Compound  Symmetry  Case  Theory  Remark  Result
Ga3Al2N2P3  R3m  -  r2SCAN-L  -  volume 16.6 Å³/atom
orthorhombic CdSr2O3  Immm  on the lattice of Ca2CdO3  PBEsol  -  lowest optical phonon at the zone centre (negative if imaginary) 120.4 cm⁻¹; mean electronic relative permittivity 4.517; long-wavelength refractive index (mean over directions) 2.125
monoclinic TlNaTeSe4  Cm  -  PBEsol  -  elastic Debye temperature 140.5 K
tetragonal Ru2CaP2  I4/mmm  on the lattice of YbRu2P2  BEEF-vdW  -  density of states within about 0.2 eV of the Fermi level 0.287 states/eV per atom
Cs2RbGaF6  R-3  -  vdW-DF  -  mean electron effective mass 0.51 m_e
rhombohedral ZnK4Sb2  R-3m  +2% biaxial strain in the (10-10) plane  HSE06  -  theoretical smallest direct gap 1.381 eV; energy relative to the unstrained cell 3.282 meV/atom; mean in-plane stress, positive in tension 0.578 GPa
rhombohedral ScInO2  R-3m  -  LDA  without LO-TO splitting  highest zone-center phonon frequency 611 cm-1
monoclinic NiCoAl4  P2/m  -  PBEsol+DMFT  -  theoretical band gap 0.00 eV
1T-chromium diselenide  -  -  r2SCAN+rVV10  -  volume 20.2 Å³/atom
MgAlIn2  I-4m2  -1.5% biaxial strain in the (001) plane  LDA  -  density of states within about 0.2 eV of the Fermi level 0.398 states/eV per atom; mean Fermi velocity 12.89 10⁵ m/s; mean in-plane stress, positive in tension -0.836 GPa
tetragonal Al2GaAs2Sb  I-4m2  -  PBEsol  -  hole mass (harmonic mean over directions) 0.154 m_e; shear modulus (Hill average) 35.84 GPa; Young's modulus (Hill average) 90.52 GPa; elastic constant C11 118.6 GPa; elastic constant C12 24.74 GPa
trigonal B4N3P  P3m1  -  PBEsol  -  volume 7.1 Å³/atom
In2GaAl2N5  R3m  +1% uniaxial strain along [1-100]  PBEsol  -  volume 12.6 Å³/atom
monoclinic Pt3Rh6MoCr2  C2/m  -  BLYP  -  density of states within about 0.4 eV of the Fermi level 1.058 states/eV per atom; spin polarisation near the Fermi level 36.43 %; largest spin moment on one atom 2.448 μB
Ta2Mo3W  Cmmm  -  r2SCAN-L  -  volume 16.5 Å³/atom
monoclinic KCP  Cc  -  PBEsol  -  volume 30.6 Å³/atom
rhombohedral Ga5P3Sb2  R3m  +1.6% uniaxial strain along [11-20], other dimensions held  HISS  -  theoretical band gap 0.67 eV
tetragonal GaInLi2S4  I-4  -  optB88-vdW  -  theoretical smallest direct gap 2.534 eV
K2GaF5  P4/mmm  -  PBEsol  doubtful  hole mass (harmonic mean over directions) 3.859 m_e
tetragonal Lu2SrS2H4  I4/mmm  -0.5% uniaxial strain along [100]  r2SCAN+D3(BJ)  -  theoretical smallest direct gap 2.114 eV
trigonal Ga5InP3As3  P3m1  -  PBEsol  -  shear modulus (Hill average) 42.85 GPa; Young's modulus (Hill average) 107.3 GPa; elastic constant C11 135.3 GPa; elastic constant C12 42.88 GPa; elastic constant C13 35.96 GPa
Nb3VS10  Pm  -  rVV10  doubtful: the gap is so narrow that the bands may be inverted  hole mass (harmonic mean over directions) 0.339 m_e
Ta2Ti3Ir  R-3m  -  SevenNet-0 (machine-learned potential)  -  formation energy -0.30 eV/atom
monoclinic ScYRb2Se4  P2/m  -  HSE06  -  theoretical band gap 2.54 eV
tetragonal InRuSc2  P4/mmm  -  PBEsol  -  density of states within about 0.2 eV of the Fermi level 0.362 states/eV per atom
monoclinic BiSbGeO5  Cm  +2.4% uniaxial strain along [001]  PBEsol  -  volume 14.6 Å³/atom
hexagonal CdFrCl3  P6_3/mmc  -  r2SCAN  doubtful  hole mass (harmonic mean over directions) 1.487 m_e
tetragonal Mg2OS  I-42d  -  MACE-MPA-0 (machine-learned potential)  -  formation energy -1.99 eV/atom
cubic PtCo3N  Pm-3m  +2% biaxial strain in the (001) plane  r2SCAN  -  net magnetic moment 1.13 μB/atom
PbCu2O2  I41/amd  -  r2SCAN+rVV10  doubtful  hole mass (harmonic mean over directions) 0.951 m_e
tetragonal Cu2AuPd5  I4/mmm  -  MACE-MPA-0 (machine-learned potential)  -  shear modulus (Hill average) 48.54 GPa; Young's modulus (Hill average) 130.9 GPa; elastic constant C11 226.4 GPa; elastic constant C12 72.39 GPa; elastic constant C13 127.9 GPa; elastic constant C33 187.6 GPa
rhombohedral Ga2Au2Se3Te  R3m  -  HISS  -  theoretical band gap 0.00 eV